Computed values

DFT (LDA) predicts that RbGaGeBr2Cl4 (space group C2) (remark: doubtful: the cell and its end members may not have kept one structure) has an energy of mixing from RbGaGeBr6 and RbGaGeCl6 in the P312 structure of -3.136 meV/atom.